{"compound": "Cu2MgSiSe3S", "space_group": "Pmn21", "method": "r2SCAN+rVV10", "volume [Å³ per atom]": 21}
{"compound": "DyRuB2 (dysprosium ruthenium boride)", "space_group": "Pnma", "method": "DFT (r2SCAN)", "density [g/cm³]": 9.58, "energy above competing phases [meV/atom]": -3, "states at Fermi level [per eV per atom]": 0.63}
{"compound": "intermetallic ZrPb2", "space_group": "I4/mcm", "method": "DFT (r2SCAN)", "net moment [μB per atom]": 0.0}
{"compound": "Y10Al3Th4N12 (yttrium aluminum thorium nitride)", "space_group": "P-3m1", "method": "DFT (r2SCAN)", "bulk modulus [GPa]": 140}